Computed values

Compound & Symmetry & Case & Theory & Result & expt. \\
\hline
rhombohedral Ru3MoY2 & #166 & - & r2SCAN+rVV10 & B_0 170 GPa & - \\
ζ-Mn2N & Pbcn & - & r2SCAN meta-GGA & E_f -0.46 eV atom⁻¹ & - \\
tetragonal GaMg2CuS4 & #121 & - & NEVPT2 & ligand-field excitation energy to the ⁴T_1(F) state of cobalt(II) 0.859 eV; Co²⁺ ⁴A_2 → ⁴T_1(P) transition energy 2.37 eV & - \\
tetragonal AlSc2Si2 & #127 & - & r2SCAN+rVV10 & B_0 109 GPa & - \\
cubic ordered Cd0.75Zn0.25S & #215 & neutral Zn vacancy & r2SCAN+rVV10 & change in net magnetic moment per vacancy 0.00 Bohr magnetons & - \\
Ag4CdGe2S7 & Cc & - & r2SCANh & calculated E_gap 1.83 eV & - \\
orthorhombic Ti4C3 & #65 & - & r2SCAN meta-GGA & rigidity modulus 148 GPa; Young's modulus 359 GPa & - \\
tetragonal Zr2Sr3O7 & #139 & - & a search for surface states (r2SCAN) & calculated intrusion of empty surface bands into the bulk gap 0.06 eV; calculated extension of filled surface states into the gap from the valence band edge 0.00 eV; calculated part of the energy gap E_g taken up by surface states 0.06 eV & - \\
monoclinic V23Sc4Ge24Sb & #5 & - & r2SCAN meta-GGA & net magnetization 0.00 μ_B/atom & - \\
USi3 & Pm-3m & - & r2SCAN meta-GGA & net magnetization 0.00 μ_B/atom & - \\
Ti6CN5 & C2/m & (10-1) surface & r2SCAN meta-GGA & surface formation energy 1.58 J/m^2 & - \\
1T-ZrTe2 & P-3m1 & - & r2SCAN meta-GGA & mass density 5.89 g/cm^3; energy above the lowest-energy combination of other phases -86 meV/atom; cohesive energy per atom 4.48 eV atom⁻¹; total density of states (TDOS) at E_F 0.14 per eV per atom & density 6.38 g/cm³, cohesive energy 4.58 eV per atom (heats of formation) \\
Nb2AlC MAX phase & P63/mmc & - & r2SCAN meta-GGA & mass density 6.42 g/cm^3; energy above the lowest-energy combination of other phases 2 meV/atom; cohesive energy per atom 6.60 eV atom⁻¹; total density of states (TDOS) at E_F 0.39 per eV per atom & density 6.34 g/cm³ (polycrystal) \\
monoclinic Hf4ON & #10 & - & r2SCAN+rVV10 & B_0 192 GPa & - \\
Sc2GeTe & R3m & no spin & r2SCAN meta-GGA & mass density 5.10 g/cm^3; cohesive energy per atom 4.66 eV atom⁻¹; total density of states (TDOS) at E_F 0.158 per eV per atom & - \\
triclinic Ir6InY17O36 & #1 & - & r2SCANh & calculated E_gap 3.30 eV & - \\
monoclinic Nb2Sn3Ni3Li4O16 & #8 & neutral O vacancy & r2SCAN+U & change in net magnetic moment per vacancy 0.00 Bohr magnetons & - \\
tetragonal W4Ta5 (109) & #139 & - & r2SCAN meta-GGA & surface formation energy 3.00 J/m^2 & - \\
triclinic CoCu16La7O32 (110) & #1 & - & r2SCAN meta-GGA & surface formation energy 1.26 J/m^2 & - \\
monoclinic ZrSi2O6 & #15 & - & r2SCAN+rVV10 & volume per atom 12.7 Å³ per atom & - \\
triclinic Nb7Zr8ScC16 & #2 & - & DFT (PBEsol) & calculated E_gap 0.00 eV & - \\
orthorhombic HfNi2Ge (112) & #63 & without spin polarization & r2SCAN meta-GGA & surface formation energy 1.74 J/m^2 & - \\
orthorhombic La4O4S3 (013) & #38 & - & r2SCAN+rVV10 & surface formation energy 0.92 J/m^2 & - \\
monoclinic Pd2BaS4 & #11 & - & HSE06 hybrid DFT & calculated E_gap 1.79 eV & - \\
CuAl3P2Se2 & P-4m2 & - & HSE06 hybrid DFT & calculated smallest direct band-gap energy E_g,dir 1.92 eV; calculated E_gap with SO coupling 1.89 eV; mass density 3.57 g/cm^3; energy above the lowest-energy combination of other phases 8 meV/atom & - \\
rhombohedral iridium(III) fluoride (10-10) & #167 & atoms: as cut & band alignment in G0W0 (on r2SCAN's bands) & IP (G0W0) 7.34 eV; electron affinity χ at the G_0W_0 level 3.82 eV & - \\
tetragonal ZnCuAgSiTe4 & #82 & - & an optimally tuned hybrid (PBE-based) & short-range HFX fraction α_SR (tuned) 31.1 %; spread of the Wannier function used for tuning 3.21 Å² & - \\
chalcopyrite ZnSnP2 & I-42d & - & G0W0@r2SCAN (with r2SCAN's spin-orbit coupling added) & calculated lowest direct G₀W₀ quasiparticle gap including SOC 1.69 eV; calculated difference between the direct and fundamental band gaps (G0W0+SOC) 0.00 eV & - \\
monoclinic AuK2AsS4 & #11 & - & HSE06 hybrid DFT & calculated smallest direct band-gap energy E_g,dir 1.78 eV; calculated E_gap with SO coupling 1.73 eV & - \\
orthorhombic AlPt2 & #62 & - & RPBE & hydrogen adsorption energy calculated with the RPBE functional -0.354 eV & - \\
triclinic CaSi2O5 & #2 & - & r2SCAN+U, at the ground state's structure & predicted position of the Eu(II) 5d state below the host CB edge 0.00 eV & - \\
monoclinic WNiCa2O6 (010) & #14 & - & the study of adsorption in HSE06 (starting from r2SCAN's structures) & HSE06-calculated hydrogen adsorption energy ΔE_H -0.10 eV & - \\